We ran PBE on Al_Ga^{×} in CuPt-ordered GaAlAs2 (supercell size: 28 atoms, reference: pure elements) (remark: doubtful: it includes the strain energy of another functional's geometry) and found that its E_f is -0.28 eV.